At the RPBE-D3//r2SCAN+rVV10 level, TaBr₅ on α-cristobalite SiO₂(101) with 4.9 single silanols per nm² (coverage 0.61 per nm², intact) (remark: the same calculation in r2SCAN+rVV10 missed its lab check) shows an adsorbate binding energy Eb (more negative = stronger binding) of -0.88 eV.